[PBEsol ΔSCF on HSE06 geometries] 4H-SiC(11-20)/SiO₂ interface structure, Si atom (bonded to 3 O at 1.61 to 1.67 Å and 1 Si at 2.37 Å; 1.1 Å from the defect's centre; 2.1 Å into the amorphous SiO2 from the interface) at an O vacancy (charge -2; 2.0 Å into the amorphous SiO2 from the interface) in a stack (remark: atoms' shifts narrowly missed their lab check; one small model of the interface; its carriers may lie in a trap of the stack's own; the defect has rebonded away from its first site; the frozen core made Si's shifts 12% too large in test molecules): final-state (screening) part of the Si 2p shift (relative to the same atom without the defect) = -0.31 eV
[PBEsol ΔSCF on HSE06 geometries] coherent Si₀.₇₅Ge₀.₂₅/Si(001) heterostructure with Si₀.₇₅Ge₀.₂₅ strained to the substrate, Si atom (bonded to 3 Si at 2.35 to 2.40 Å; 2.1 Å from the defect's centre; 7.6 Å into the Si from the other interface) at a Si vacancy (charge -1; spin moment 1 μB; 7.5 Å into the Si from the interface) in a stack (remark: atoms' shifts narrowly missed their lab check; one small model of the interface; includes a move of the unpaired electrons, which photoemission may not show; the frozen core made Si's shifts 12% too large in test molecules): final-state (screening) part of the Si 2p shift (relative to the same atom without the defect) = -0.44 eV